[r2SCAN] monoclinic Fe₂Mn₃PdPt₂ in C2/m (remark: doubtful: it relaxed to a cell whose proportions differ from the given one's by over 8%): mean atomic volume = 14.5 Å^3/atom
[r2SCAN+D3(BJ)] trigonal Hf₃S₂SeTe₃ in P31m, 2D form, 2L: computed E_g^dir = 0.879 eV
[TASK] pyrite-type N₂Si, cadmium on the silicon site, 1/16 substitution: net spin magnetisation per cell = 2 μ_B, maximum spin magnetic moment on a single atom = 0.236 μ_B
[HSE06] Na3ErCl6 in P21/c, (010) surface, 3.6 Å film: computed bandgap = 3.48 eV
[B3PW91] triclinic GeS₄Se₄Sn₃ in P1: computed bandgap = 2.76 eV
[TM] rhombohedral CCl₂Lu₂ in R3̄m, 2D form, layer count 1: reciprocal of the direction-averaged inverse hole effective mass = 0.737 m0
[HSE12s] (010)-oriented monoclinic Cu₂GeHgSSe₃ surface in Cm, slab thickness = 12.1 Å: IP = 6.18 eV
[PBEsol+D3(BJ)] cadmium dibromide, zinc on the cadmium site in a sheet, 1/12 substitution: substitutional energy = 0.10 eV
[optB88-vdW] trigonal C₂HfSc₃Sn₂ in P3m1, neutral missing scandium atom (site 3 of 3), 32-atom cell, μ_i = μ_i(pure element) (remark: doubtful: it includes the strain energy of another functional's geometry): ΔE_f = 4.74 eV
[HSE06] Ti3Ru in Cmcm, (010) surface, 4.4 Å film: computed bandgap = 0.00 eV
[PBEsol] (100)-oriented orthorhombic Ag₂GeS₂Se surface in Cmc2₁, slab thickness = 11.8 Å: computed bandgap = 1.13 eV
[LDA] monoclinic GeSb₄SnTe₈ in C2/m, 2D form, 2L: computed bandgap = 0.44 eV
[r2SCAN+SOC] B1 scandium(III) nitride, yttrium on the scandium site, 1/27 substitution: substitutional energy = 1.02 eV
[LDA] CoFe in Cmme: magnetization M = 2.02 Bohr magnetons per atom; vs measured: CoFe (Pm-3m): saturation moment per atom 2.4 μB (nearly complete atomic order)
[r2SCAN] YMn6Ga2Sn4 in P6/mmm: D(E) averaged from about 0.4 eV below to about 0.4 eV above E_F = 0.601 states/eV per atom, spin polarization P close to the Fermi level = -35.52 %, maximum spin magnetic moment on a single atom = 2.766 μ_B
[r2SCAN] GaAl2N3 in I-4m2, neutral N vacancy (next to 4 Al), 54-atom cell: net spin magnetisation per cell = 1 μ_B, maximum spin magnetic moment on a single atom = 0.028 μ_B
[r2SCAN] (101)-oriented tetragonal Ba₅CaMg₄ surface in P4/mmm, slab thickness = 12.7 Å: E_vac − E_F = 2.67 eV
[HISS] (100)-oriented monoclinic AgF₅Fr surface in C2/m, slab thickness = 4.4 Å (remark: doubtful: it includes the strain energy of another functional's geometry): specific surface energy = 0.06 J/m2
[PBEsol] tetragonal Si₃VW₄ in I4/mcm: D(E) averaged from about 0.4 eV below to about 0.4 eV above E_F = 0.537 states/eV per atom, Voigt–Reuss–Hill shear modulus = 141.2 GPa, E_VRH = 361.5 GPa, elastic constant C11 = 477.9 GPa, elastic constant C12 = 196.3 GPa, elastic constant C13 = 172.5 GPa
[r2SCAN] (0001)-oriented hexagonal Au₃CaZn₃ surface in P6₃/m, slab thickness = 10.5 Å: average nearest-neighbor distance = 2.606 Å, film thickness (nucleus to nucleus) = 8.958 Å, min. internuclear distance = 2.517 Å
[PBEsol] (100)-oriented monoclinic HfS₄W surface in P2₁, slab thickness = 11.3 Å: IP = 4.92 eV
[HSE06] (101̄0)-oriented rhombohedral Cl₆LiTiTl₂ surface in R3̄, slab thickness = 4.0 Å: computed bandgap = 2.90 eV
[HSE12s] MnFe3Ni in R3m: magnetization M = 2.69 Bohr magnetons per atom
[PBEsol] ZrRuAu2 in P4/mmm, neutral Zr vacancy, 32-atom cell, from the pure elements: ΔE_f = 4.24 eV
[r2SCAN] rhombohedral CCrNZr in R3m, neutral missing zirconium atom, simulation box of 28 atoms (remark: not the ground state): average outward displacement of the defect's nearest neighbors = 0.115 Å, largest displacement of a host atom = 0.195 Å
[r2SCAN] triclinic Al₃As₂Sb in P1, tin on the aluminum site (site 4 of 6), 1/12 substitution: substitutional energy = 1.63 eV
[r2SCAN] ScIn2CrO6 in R3, Mn substituting for Cr, 1 in 4: net spin magnetisation per cell = 13 μ_B, maximum spin magnetic moment on a single atom = 3.476 μ_B
[r2SCAN-L] tetragonal SiW₂ in I4/mcm, gallium on the silicon site, 1/8 substitution: D(E) averaged from about 0.4 eV below to about 0.4 eV above E_F = 0.594 states/eV per atom
[r2SCAN] monoclinic Al₂Ga₅InN₂P₆ in Cm: computed bandgap = 0.00 eV
[LDA] corundum-type V2O3 in R-3c: D(E) averaged from about 0.4 eV below to about 0.4 eV above E_F = 0.863 states/eV per atom, spin polarization P close to the Fermi level = 42.06 %, maximum spin magnetic moment on a single atom = 1.046 μ_B; vs measured: ordered moment 1.2 μB (for V)
[HISS] (001)-oriented orthorhombic CSiTi₃ surface in Pnma, slab thickness = 17.6 Å (remark: doubtful: it includes the strain energy of another functional's geometry): specific surface energy = 2.65 J/m2
[PBEsol] Sc2SbS in R3m, neutral S vacancy, 28-atom cell, from the pure elements: ΔE_f = 4.68 eV